crystal & space group & system & functional & result \\
\hline
Fe$_{2}$CoPd$_{2}$Ni & P4mm, #99 & - & r²SCAN & density of states within about 0.2 eV of the Fermi level 0.846 states/eV per atom; spin polarisation near the Fermi level -67.98 %; largest spin moment on one atom 3.205 μB \\
CdPtSn$_{2}$O$_{6}$ & Cmmm, #65 & at 6 GPa & GGA-PBEsol & density of states within about 0.2 eV of the Fermi level 0.068 states/eV per atom \\
BaAl & Imma, #74 & - & WC & density of states within about 0.2 eV of the Fermi level 0.682 states/eV per atom; mean Fermi velocity 4.642 10⁵ m/s \\
Co$_{4}$Mn$_{3}$Fe & Im$\bar{3}$m, #229 & - & HSE & density of states within about 0.2 eV of the Fermi level 0.443 states/eV per atom; spin polarisation near the Fermi level -56.20 %; largest spin moment on one atom 3.886 μB \\
Ti$_{6}$LiAs$_{2}$ & P$\bar{6}$2m, #189 & - & HSE & density of states within about 0.2 eV of the Fermi level 0.543 states/eV per atom; shear modulus (Hill average) 88.15 GPa; Young's modulus (Hill average) 217.2 GPa; elastic constant C11 262.6 GPa; elastic constant C12 81.53 GPa; elastic constant C13 86.85 GPa \\
HfZrO & P3m1, #156 & +2.4% shear strain between [0001] and [1-100] & r2SCAN+D3(BJ) & density of states within about 0.2 eV of the Fermi level 0.246 states/eV per atom; mean Fermi velocity 6.216 10⁵ m/s; Drude plasma energy (mean over directions) 4.255 eV; resistivity times mean free path, ρλ (mean over directions) 18.53 10⁻¹⁶ Ω m²; energy relative to the unstrained cell 3.211 meV/atom; shear stress 2.735 GPa \\
ScPd$_{4}$ZnGa$_{2}$ & P4/mmm, #123 & - & r2SCAN+D3(BJ)-ATM & density of states within about 0.2 eV of the Fermi level 0.463 states/eV per atom \\
CdHg$_{2}$Cu$_{2}$Te$_{5}$ & R3m, #160 & - & r²SCAN & density of states within about 0.2 eV of the Fermi level 0.498 states/eV per atom \\
Hf$_{2}$CuRh & P4/mmm, #123 & - & MGGAC & density of states within about 0.2 eV of the Fermi level 0.922 states/eV per atom; mean Fermi velocity 3.653 10⁵ m/s \\
CuAl2-type In$_{2}$Cu & - & - & vdW-DF-cx & density of states within about 0.2 eV of the Fermi level 0.384 states/eV per atom \\
V$_{5}$Fe & Cmmm, #65 & - & WC & density of states within about 0.2 eV of the Fermi level 0.978 states/eV per atom \\
NbMoRuC & P$\bar{6}$m2, #187 & - & LDA & density of states within about 0.2 eV of the Fermi level 0.590 states/eV per atom \\
Cs$_{2}$MnI$_{5}$Br & I4mm, #107 & - & LDA & density of states within about 0.2 eV of the Fermi level 0.249 states/eV per atom; spin polarisation near the Fermi level 27.63 %; largest spin moment on one atom 3.189 μB \\
B1 zirconium(III) nitride & - & - & vdW-DF3-opt1 & density of states within about 0.2 eV of the Fermi level 0.332 states/eV per atom; mean Fermi velocity 10.19 10⁵ m/s \\
HfAuZn$_{2}$ & F$\bar{4}$3m, #216 & - & r²SCAN & density of states within about 0.2 eV of the Fermi level 0.321 states/eV per atom; mean Fermi velocity 7.271 10⁵ m/s \\
Ca$_{2}$IrNi & R3m, #160 & - & vdW-DF2 & density of states within about 0.2 eV of the Fermi level 1.213 states/eV per atom; mean Fermi velocity 1.924 10⁵ m/s; largest spin moment on one atom 0.000 μB \\